CaMnF5 [C2/c, #15], substitutional magnesium on the manganese site, site fraction 1/4 / vdW-DF2 (remark: not the ground state) / net spin magnetic moment per cell 11 μ_B / maximum atom-resolved spin moment 3.343 μ_B
CaNi4Si2 (1 0 1) [I4/mcm, #140], 5.1 Å slab / r²SCAN (remark: doubtful: the cells may differ in a second way, such as a distortion that only some of them made, so their differences needn't come from the stated change) / mean nearest-neighbour distance 2.360 angstrom / height difference between the highest and lowest nuclei in the film 4.476 angstrom / minimum nearest-neighbour distance 2.275 angstrom
Y8GaP3Se4 [R-3m, #166], substitutional tellurium on the selenium site (site 2 of 2), site fraction 1/8 / r²SCAN+D3(BJ)-ATM (remark: doubtful: it includes the strain energy of another functional's geometry) / substitutional energy 1.16 eV
Ba3Cu2O5 (0 1 0) [Immm, #71], 4.0 Å slab / BEEF-vdW (remark: doubtful: it includes the strain energy of another functional's geometry) / specific surface energy 0.65 J/m2
AuCu3Al2 [I4_1/amd, #141] / BLYP (remark: doubtful: it includes the strain energy of another functional's geometry) / formation enthalpy -0.18 eV per atom
InMnF3 (1 0 0) [Ama2, #40], 8.1 Å slab / HSE (remark: not the ground state) / calculated E_gap 3.31 eV
Nb2Se, (100) film, about 14 Å thick, with V for the outermost Nb / optB88-vdW / E_vac − EF 3.85 eV
ordered Ta0.5Nb0.5Ru2Rh [Pmm2, #25], neutral ruthenium vacancy defect (site 4 of 4), simulation box of 32 atoms / r²SCAN+SOC / density of states within about 0.4 eV of the Fermi energy 0.915 states/eV per atom
ScNiAl4 [P2_1/m, #11], substitutional gallium on the aluminum site (4-fold site), site fraction 1/16 / LDA / density of states within about 0.4 eV of the Fermi energy 0.336 states/eV per atom
MgV2O4 [I4_1/amd, #141], substitutional ruthenium on the vanadium site, site fraction 1/8 / HSE (remark: doubtful: it includes the strain energy of another functional's geometry) / substitutional energy 4.60 eV
KClF6 [R-3] / r²SCAN / a 7.348 angstrom / c-axis lattice parameter 7.078 angstrom / density 2.838 g/cm³ / mean nearest-neighbour distance 1.930 angstrom / mean interatomic distance between potassium and its 12 nearest neighbouring atoms 2.864 angstrom
HfNb5C4 [P-1, #2], neutral hafnium interstitial, simulation box of 30 atoms / GGA-PBEsol (remark: doubtful: it relaxed to a cell whose proportions differ from the given one's by over 8%) / density of states within about 0.4 eV of the Fermi energy 0.402 states/eV per atom